DFT results

compound, system, method, minimum Ta–Ta distance within the cluster [Å], d_min(Al_surf) [Å], sum of the Hirshfeld spin moments of the cluster atoms [Bohr magnetons], adhesion energy relative to the free cluster frozen in its supported geometry (positive = bound) [eV]
cluster of 3 Ta atoms on Al(111), lowest flat-lying form, r2SCAN+rVV10, 2.56, 2.64, 0.0, 9.36